First-principles data

HSE06-D3(BJ)//r²SCAN+rVV10 gives the etch step (*O)3HfF + H2O(g) → (*O)2HfF(OH)···*OH (H2O adding across the Hf-O back bond; Hf in place of the reacting Si atom) on α-cristobalite SiO2(101) with 4.9 single silanols per nm² (1.63 nm² cell) (remark: not checked against measurements) a reactant adsorption energy (negative if bound) of -1.01 eV, an E(product) − E(separated reactants) of -0.29 eV and a ΔE_r for the best of the sites examined (separated reactants to product) of -0.65 eV.
RPBE//r²SCAN+rVV10 gives the reaction In(CH3)3(g) → In(CH3)2* + CH3* (dissociative adsorption; the two halves go to the two atoms of one dimer) at whichever two nearby dimer atoms give the lowest path (bare Si and bare Si) on bare Si(001) slab with 2×1 surface periodicity (lateral cell size 2.36 nm²) (remark: not checked against measurements) a reactant adsorption energy (negative if bound) of 0.31 eV, an energy of reaction from isolated reactants to product of -2.25 eV and a reaction energy (from the separated reactants to the product, at the best site found) of -2.17 eV.
LAK gives HfNiGa in P-62m (r2SCAN structure) a ⟨v_F⟩ of 5.14 ×10⁵ m/s.
transition-state theory on RPBE//r²SCAN+rVV10 predicts that the etch step CF4(g) → CF2 (on 1 O) + 2 F (each on 1 Al) (CF4 breaking its C-F bond) on clean α-Al2O3(0001) (A = 1.37 nm² per surface cell) (remark: not checked against measurements) has a log10 of the pseudo-first-order rate constant in s⁻¹ per free site, from the gas at 1 Torr and 25 °C of -30.3, a log10 of the pseudo-first-order rate constant in s⁻¹ per free site, from the gas at 1 Torr and 250 °C of -16.4 and a log10 of the pseudo-first-order rate constant in s⁻¹ per free site, from the gas at 1 Torr and 600 °C of -8.8.
r2SCAN gives interstitial H in amorphous In-Ga-Zn oxide (In:Ga:Zn = 1:1:4) (charge -1, as a hydroxyl whose O is bonded to Zn at 1.93 Å, In at 2.22 Å, with the next O 2.49 Å from H) (remark: a learned potential made the glass; this method's wavenumbers just missed their lab check) a harmonic O-H stretching frequency of 3750 cm^-1, a length of the O–H bond of 0.965 Å and a net Bader charge of H of 0.56 e.
LAK + Landauer transport predicts that the Σ25 (534)[11-2] symmetric tilt grain boundary in bcc Mo (remark: the same calculation in r2SCAN missed its lab check) has a resistance-area product of 0.815 fΩ m², an electron reflection coefficient R (mean) of 48.5 % and a Landauer G/A of 0.5953 ×10¹⁵ S/m².
r²SCAN + Boltzmann transport with a constant mean free path predicts that hexagonal Al3 Zr4 in P6/mmm, No. 191 (cell and coordinates from the r²SCAN meta-GGA) (remark: this method missed its lab check; may not be converged) has an ordinary Hall coefficient R_0 at 295 K in a weak field parallel to a (negative for electron-like carriers) of 1.22 ×10⁻¹⁰ m³/C, a low-field ordinary Hall coefficient R_H at 295 K for B ∥ c of 6.59 ×10⁻¹⁰ m³/C and an orientation-averaged normal Hall coefficient at 295 K (low field, negative for n-type conduction) of 3.01 ×10⁻¹⁰ m³/C.
r²SCAN with HSE06 band edges + a polaron self-interaction correction predicts that Cu on B's site in cubic BAs in F-43m (with the pure elements as reservoirs) (remark: not checked against measurements) has an energy of defect formation with the Fermi level at the gap centre of 2.12 eV and an energetically most favorable charge state, Fermi level halfway between VBM and CBM of -1 e.
r²SCAN + Boltzmann transport with a constant mean free path predicts that hexagonal B2 Lu1 Os3 in P6/mmm, No. 191 (cell and coordinates from the r²SCAN meta-GGA) (remark: this method missed its lab check; the mean Hall coefficient's sign depends on the scattering that is assumed; the bands' parts of the mean Hall coefficient nearly cancel, so unequal scattering could change even its sign) has an ordinary Hall coefficient R_0 at 295 K in a weak field parallel to a (negative for electron-like carriers) of -0.113 ×10⁻¹⁰ m³/C, a low-field ordinary Hall coefficient R_H at 295 K for B ∥ c of 0.132 ×10⁻¹⁰ m³/C and an orientation-averaged normal Hall coefficient at 295 K (low field, negative for n-type conduction) of -0.031 ×10⁻¹⁰ m³/C.
r²SCAN+rVV10 gives Ba/Ta co-substituted anatase TiO2 with 1 Ba and 2 Ta on the Ti sublattice per 8 f.u. (lowest in energy of the arrangements tried, cell shape and volume relaxed, space group P2, parent anatase cell axes with a ≤ b) (remark: not checked against measurements) an a-axis length of 3.828 Å, a lattice parameter b of 3.828 Å, a c-axis length of 10.913 Å, a formula-unit volume of 39.97 Å3 and a greatest deviation of any interaxial angle from 90° of 0.1 degrees.
harmonic transition-state theory on RPBE//rev-vdW-DF2 gives the reaction Ru(CH3C(O)CHC(CH2)O)* → Ru* + CH3C(O)CHC(CH2)O* on Ru(0001) a decadic logarithm of the forward rate coefficient in s⁻¹ at 200 °C of 6.7, a decadic logarithm of the forward rate coefficient in s⁻¹ at 300 °C of 7.7, a decadic logarithm of the forward rate coefficient in s⁻¹ at 400 °C of 8.4 and a 300 °C reverse rate constant per site at unit coverages, log10(k/s⁻¹) of 9.9.
rev-vdW-DF2 predicts that Al(N(CH3)2)I adsorbed on Al-terminated θ-CuAl2(001) (remark: this method missed its lab check) has a formation energy E_f with respect to solid aluminum and gaseous CH4, NH3, HI and H2 of -1.17 eV.
HSE06 on r²SCAN geometries gives an O atom (neighbours In at 2.07 Å (which has 4 O), In at 2.13 Å (4 O), In at 2.40 Å (6 O); 2.1 Å from the defect) at an O vacancy (charge +1; the missing O was bonded to 4 In; nearest metals In at 1.9 Å, In at 2.1 Å, In at 2.3 Å, In at 2.8 Å and Zn at 3.8 Å) in amorphous In-Ga-Zn-O (In:Ga:Zn = 3:1:1) (remark: a learned potential made the glass; the structure isn't a minimum in HSE06; this form is never the stable one in HSE06) a s-projected atomic spin population (PAW sphere) of 0.007 electrons and a l = 1 projected spin population in the atom's PAW augmentation sphere of 0.071 electrons.
r²SCAN+rVV10 predicts that layered hexagonal GaN, held flat (film constrained in plane to the (0001) net of the wurtzite phase, equibiaxial strain -2%) has a volume per cation of 22.19 Å3, a lattice parameter ratio c/a of 1.698 and an average in-plane normal stress, (σ_1 + σ_2)/2, tension positive of -33.2 GPa.
BEEF-vdW on rescaled rev-vdW-DF2 geometries predicts that Si-terminated tetragonal WSi2(112) with one W atom 3.1 Å below the surface replaced by Al (remark: the same calculation in rev-vdW-DF2 missed its lab check on pure metals) has a ΔE_sub (Al from Al(s), W to W(s)) of 2.03 eV and a ΔE_seg (this site minus the equivalent site at 5.1 Å depth) of -0.21 eV.
RPBE//rev-vdW-DF2 gives the reaction Ir(CH2CHCH2)3(g) + 6 HCHO(g) → Ir(s) + 9/2 C2H4(g) + 6 CO(g) + 9/2 H2(g) (remark: this method missed its lab check, putting depositions too far uphill) an electronic reaction energy ΔE_r of 1.26 eV, a reaction free energy at 200 °C with each gas at 1 bar of -5.12 eV, a reaction free energy at 300 °C with each gas at 1 bar of -6.25 eV and a reaction free energy at 400 °C with each gas at 1 bar of -7.37 eV.